DFT results

Crystal	Space group	Case	Method	Bulk modulus B_0 [GPa]
Ni2Be2Cd	I4/mmm	no spin	r²SCAN	148
orthorhombic VFeB2	Pmc2_1, #26	-	r²SCAN	253
EuPt2Si2	P4/nmm	-	r²SCAN	140
orthorhombic LaMg2Ni	Cmcm, #63	-	GGA-PBE	51
hexagonal MnNiAs	P-62m, #189	-	r²SCAN	118
tetragonal LiCaAl3N4	I4_1/a, #88	-	r²SCAN+rVV10	137
tetragonal Mo4CoB3	I4/mcm, #140	-	r²SCAN	317
orthorhombic NbFeP	Pnma, #62	-	GGA-PBE	250
hexagonal VWB4	P6_3mc, #186	-	r²SCAN	306
hexagonal YAuIn	P-62m, #189	no spin	r²SCAN	93
orthorhombic K2CrSe2	Ibam, #72	-	r²SCAN+rVV10	25
monoclinic LiLaO2	P2_1/c, #14	-	r²SCAN	108